Calculated properties

| compound | symmetry | case | functional | work function [eV] |
|---|---|---|---|---|
| barium lanthanum iron arsenide (BaLaFe4As4) | #123 | (103)-oriented surface | DFT (r2SCAN) | 3.7 |
| lanthanum cobalt carbide (LaCoC) | #131 | (102)-oriented surface, spin polarization neglected | DFT (PBEsol) | 2.6 |
| technetium osmium antimonide (TcOsSb4) | #10 | (101)-oriented surface | DFT (r2SCAN) | 4.3 |
| Fe-Pt-Cu compound Fe3Pt4Cu | #123 | (113)-oriented surface | DFT (r2SCAN) | 4.7 |
| CoPd5Si2 | P-1 | (1-10) surface | DFT (r2SCAN) | 5.0 |
| sodium iron nitride (NaFe4N4) | #166 | (01-15)-oriented surface | DFT (r2SCAN) | 3.9 |
| SnGe | C2/m | (201) surface | DFT (r2SCAN) | 4.6 |
| Y-Pa-Os compound YPaOs | #62 | (201)-oriented surface | DFT (r2SCAN) | 3.1 |
| Mn-Fe compound MnFe | #129 | (100)-oriented surface | DFT (r2SCAN) | 3.7 |
| Ti2SiC MAX phase(10-10) surface | - | - | DFT (r2SCAN) | 4.1 |
| V2Fe2C3 | C2/m | (20-3) surface | DFT (r2SCAN) | 4.5 |
| Y-Be-Al compound YBe4Al | #216 | (100)-oriented surface | DFT (r2SCAN) | 4.1 |
| tungsten gallium aluminum silicide (W2Ga2Al2Si) | #12 | (31-1)-oriented surface | DFT (r2SCAN) | 4.5 |
| V6SiC3(10-3) surface | #11 | - | DFT (r2SCAN) | 3.9 |
| Mn2TiSi | P4/mmm | (111) surface | DFT (r2SCAN) | 4.3 |
| CoFe4SiB2(001) surface | #140 | - | DFT (r2SCAN) | 4.6 |
| ZrNi2 | Fd-3m | (311) surface, no spin | DFT (r2SCAN) | 4.1 |
| thorium manganese carbide (ThMn4C4) | #87 | (130)-oriented surface | DFT (r2SCAN) | 3.4 |
| Al5Pd6Co4Zr2Sc3(116) surface | #119 | - | DFT (r2SCAN) | 3.9 |
| lithium cobalt chromium sulfide (LiCoCr4S8) | #216 | (310)-oriented surface | DFT (r2SCAN) | 5.7 |
| Lu-Fe-Ru compound Lu2Fe3Ru | #194 | (0001)-oriented surface | DFT (r2SCAN) | 3.3 |
| Ti-W-Co compound Ti3W5Co2 | #123 | (105)-oriented surface | DFT (r2SCAN) | 4.6 |
| Hf2VRu3 | P-3m1 | (10-13) surface | DFT (r2SCAN) | 4.0 |
| La-Pd-Pb compound La2Pd3Pb5 | #36 | (010)-oriented surface | DFT (r2SCAN) | 3.8 |